Calculated properties

PBEsol on HSE06 geometries run on disilicon dinitride oxide (Cmc21), missing O atom, q = -1, S = 1/2, approximately C1 symmetry finished: net spin on all the N atoms = 0.26 electrons, net spin on all the O atoms = 0.07 electrons, net spin on all the Si atoms = 0.67 electrons
PBEsol on HSE06 geometries run on β-Si3N4 (P63/m), Si on N's site next to a vacancy of N, charge -1, spin 1/2, on the N site with 3 Si at a mean 1.74 Å and the N site with 3 Si at a mean 1.74 Å, about C1 symmetry (remark: this charge is never the stable one) finished: net spin on all the N atoms = 0.27 electrons, net spin on all the Si atoms = 0.73 electrons
PBEsol on HSE06 geometries run on wurtzite zinc oxide (P63mc), N–N defect pair (N(O)–N(O)), q = +1, S = 1/2, approximately C1 symmetry (remark: this charge is never the stable one) finished: net spin on all the N atoms = 0.65 electrons, net spin on all the O atoms = 0.14 electrons, net spin on all the Zn atoms = 0.21 electrons